With LDA, we obtain for SbTe4 (space group P4/mcc) (on the lattice of NbTe4) a computed band gap of 0.00 eV.
With GW (G₀W₀@PBE), we obtain for tetragonal AgBr<sub>2</sub>Cu (space group P-4m2, No. 115) a computed minimum vertical band gap of 1.069 eV.